rock-salt TiC (Fm-3m), +1.6% biaxial strain in the (110) plane; PET-OMAD-S (machine-learned potential); energy relative to the unstrained cell: 7.931 meV/atom; mean in-plane stress, positive in tension: 7.846 GPa
cubic AlSb, (001) in-plane biaxial strain of +1%; PET-OMat-S (machine-learned potential); energy relative to the unstrained cell: 1.294 meV/atom; mean in-plane stress, positive in tension: 0.711 GPa
merenskyite (PdTe2), (0001) in-plane biaxial strain of -2.4%; PET-MAD-S 1.6 (machine-learned potential); energy relative to the unstrained cell: 9.725 meV/atom; mean in-plane stress, positive in tension: -2.537 GPa
zinc-blende ZnSe, -1.6% strain applied along the [001] axis; Stillinger-Weber (force field); energy relative to the unstrained cell: 1.103 meV/atom; uniaxial stress, positive in tension: -0.963 GPa
zinc-blende AlP (F-43m), -1.2% biaxial strain in the (001) plane; PBE+D3; energy relative to the unstrained cell: 2.461 meV/atom; mean in-plane stress, positive in tension: -1.617 GPa
tetragonal B3N2As (I-4m2), (001) in-plane biaxial strain of -1.6%; PET-MAD-S 1.6 (machine-learned potential); energy relative to the unstrained cell: 4.822 meV/atom; mean in-plane stress, positive in tension: -6.042 GPa
GeSiC2 (R3m), -2.4% biaxial strain in the (11-20) plane; SevenNet-l3i5 (machine-learned potential); energy relative to the unstrained cell: 14.93 meV/atom; mean in-plane stress, positive in tension: -8.593 GPa
sphalerite-type CdTe, (001) in-plane biaxial strain of +1%; Stillinger-Weber (force field); energy relative to the unstrained cell: 1.308 meV/atom; mean in-plane stress, positive in tension: 0.611 GPa
trigonal ScInAlN3 (P3m1), +1% strain applied along the [0001] axis; DFT-LDA; energy relative to the unstrained cell: 1.249 meV/atom; uniaxial stress, positive in tension: 4.176 GPa
wurtzite AlN, -3% strain applied along the [1-100] axis; MEAM (force field); energy relative to the unstrained cell: 4.384 meV/atom; uniaxial stress, positive in tension: -3.786 GPa
AlBNAs (R3m), +1.6% biaxial strain in the (10-10) plane; DFT (PBEsol); energy relative to the unstrained cell: 6.863 meV/atom; mean in-plane stress, positive in tension: 5.478 GPa
fcc Ir, (001) in-plane biaxial strain of -3%; PET-OMat-S (machine-learned potential); energy relative to the unstrained cell: 54.71 meV/atom; mean in-plane stress, positive in tension: -21.79 GPa
α-Ti (P63/mmc), -2.4% biaxial strain in the (0001) plane, other dimensions held; MEAM (force field); energy relative to the unstrained cell: 17.01 meV/atom; mean in-plane stress, positive in tension: -6.842 GPa
tetragonal GaBAs2 (P-4m2), (001) plane strained biaxially by +2.4%, remaining dimensions unchanged; MS2; energy relative to the unstrained cell: 13.95 meV/atom; mean in-plane stress, positive in tension: 5.023 GPa
c-BP, -2.4% strain applied along the [111] axis; PET-OMat-S (machine-learned potential); energy relative to the unstrained cell: 8.309 meV/atom; uniaxial stress, positive in tension: -9.439 GPa
K2NiF4-type Ba2SnO4, [001] axis strained by +1.6%, remaining dimensions unchanged; DFT (PBEsol); energy relative to the unstrained cell: 2.241 meV/atom; uniaxial stress, positive in tension: 2.974 GPa
B1 SrS, (111) plane strained biaxially by +4.5%, remaining dimensions unchanged; DFT (PBEsol); energy relative to the unstrained cell: 37.51 meV/atom; mean in-plane stress, positive in tension: 4.620 GPa
GaBP2 (R3m), +1.8% shear strain between [0001] and [1-100]; PET-OMAD-S (machine-learned potential); energy relative to the unstrained cell: 0.874 meV/atom; shear stress: 1.027 GPa
cubic BN (F-43m), (001) in-plane biaxial strain of +0.5%; non-SCC DFTB (tight binding); energy relative to the unstrained cell: 0.680 meV/atom; mean in-plane stress, positive in tension: 3.398 GPa
zinc-blende InP (F-43m), +1.5% biaxial strain in the (111) plane, other dimensions held; WC; energy relative to the unstrained cell: 5.582 meV/atom; mean in-plane stress, positive in tension: 2.223 GPa
T2-MgAl2C2, +2% strain applied along the [11-20] axis; DFT (PBE); energy relative to the unstrained cell: 3.314 meV/atom; uniaxial stress, positive in tension: 4.603 GPa
GeSi3 (P3m1), -1.6% biaxial strain in the (0001) plane; Tersoff (force field); energy relative to the unstrained cell: 7.011 meV/atom; mean in-plane stress, positive in tension: -3.465 GPa
trigonal ScInN2 (P3m1), (0001) plane strained biaxially by -3%, remaining dimensions unchanged; PET-MAD-S 1.6 (machine-learned potential); energy relative to the unstrained cell: 30.20 meV/atom; mean in-plane stress, positive in tension: -11.45 GPa
LaB6 (Pm-3m), +1% uniaxial strain along [001]; SevenNet-0 (machine-learned potential); energy relative to the unstrained cell: 0.898 meV/atom; uniaxial stress, positive in tension: 2.808 GPa
alpha-quartz SiO2 (P3_121), (0001) in-plane biaxial strain of +2%; PET-OMat-S (machine-learned potential); energy relative to the unstrained cell: 2.903 meV/atom; mean in-plane stress, positive in tension: 1.684 GPa
zinc-blende GaP (F-43m), (001) in-plane biaxial strain of +0.5%; PET-OMAD-S+D3(BJ) (machine-learned potential); energy relative to the unstrained cell: 0.331 meV/atom; mean in-plane stress, positive in tension: 0.570 GPa
brucite MgH2O2 (P-3m1), +2% biaxial strain in the (0001) plane; r2SCAN+rVV10; energy relative to the unstrained cell: 3.697 meV/atom; mean in-plane stress, positive in tension: 4.221 GPa
zinc-blende GaSb (F-43m), +1% uniaxial strain along [001]; r2SCAN+rVV10; energy relative to the unstrained cell: 0.524 meV/atom; uniaxial stress, positive in tension: 0.624 GPa
cubic Na2Te (Fm-3m), +0.8% strain applied along the [110] axis; PET-OMat-S (machine-learned potential); energy relative to the unstrained cell: 0.173 meV/atom; uniaxial stress, positive in tension: 0.213 GPa
antifluorite Li2Se, +0.8% strain applied along the [001] axis; PET-OMAD-S (machine-learned potential); energy relative to the unstrained cell: 0.196 meV/atom; uniaxial stress, positive in tension: 0.447 GPa
fcc Al, +2% strain applied along the [001] axis; PET-OMAD-S (machine-learned potential); energy relative to the unstrained cell: 1.601 meV/atom; uniaxial stress, positive in tension: 1.572 GPa
wurtzite InN, (0001) in-plane biaxial strain of -1.6%; GFN1-xTB (tight binding); energy relative to the unstrained cell: 3.760 meV/atom; mean in-plane stress, positive in tension: -2.190 GPa